1. Y$_2$InPb$_5$ (space group I4/mmm): PBE average volume per atom 28.7 Å3/atom
2. Ba2InVO6 (space group P4/mmm): PET-OMat-S (machine-learned potential) average volume per atom 14.2 Å3/atom